DFT results

Calculations on ordered Sn<sub>0.5</sub>Ge<sub>0.25</sub>Si<sub>0.25</sub> (#5) (uniaxial strain ε = -1.2% along [100]) with LAK yield a volume of 29.0 Å3/atom. Calculations on RbS<sub>3</sub>Br (#160) with GGA-PBEsol yield a volume of 31.4 Å3/atom.